First-principles data

| Formula | Space group | System | Theory | Remark | Result |
|---|---|---|---|---|---|
| Al₄NPAs₂ | P-42m | (001)-plane biaxial strain: +2% | HSE | - | calculated smallest valence-to-conduction band gap at the same k-point 0.819 eV; total energy per atom referenced to zero strain 6.868 meV per atom; direction-averaged in-plane stress σ_ip (positive for tension) 2.929 GPa |
| Mg4Zn3O7 | I4/mmm | - | PET-OMat-S (machine-learned potential) | - | elastic modulus C44 106.2 GPa; ν_H 0.267; longitudinal sound velocity v_l (polycrystalline) 7.484 km s⁻¹; transverse acoustic velocity v_T in polycrystalline form 4.222 km s⁻¹; Debye temperature from elastic constants 651.2 K |
| Ti2AgAl3 | Cmmm | +1.5% biaxial strain in the (010) plane | EAM (force field) | doubtful: it relaxed to a cell whose proportions differ from the given one's by over 8% | total energy per atom referenced to zero strain 0.972 meV per atom; direction-averaged in-plane stress σ_ip (positive for tension) 0.560 GPa |
| TiTe₃ | P4/mmm | - | MS-PBEl | - | mean atomic volume 28.5 Å³/atom |
| ordered Mg₀.₈₇₅Cd₀.₁₂₅O | Cmmm | - | PET-OMAD-S (machine-learned potential) | - | lattice thermal conductivity at 300 K, averaged over x, y and z 10.43 W/mK; average lattice thermal conductivity of the isotopically pure crystal at 300 K 10.76 W/mK |
| TiTa₂C₂ | Immm | - | HSE | - | Debye temperature from elastic constants 483.0 K |
| W₄Nb₃ | R3m | - | DFT-LDA | - | mean atomic volume 16.1 Å³/atom |
| SrSF | C2/m | - | HSE | - | calculated smallest valence-to-conduction band gap at the same k-point 3.883 eV |